Simulation summary

r²SCAN ΔSCF gives a vacancy–Ti defect pair (V_N–Ti_Si) in β-silicon nitride (charge +1, on the N site with 3 Si at 1.73 Å, atom: Ti with 4 N at 1.86 to 2.76 Å, part of the defect) (remark: such values missed their lab check, which had only other elements) an initial-state component of the Ti 2p XPS chemical shift, referenced to titanium substituting for silicon in the 0 charge state of 1.22 eV.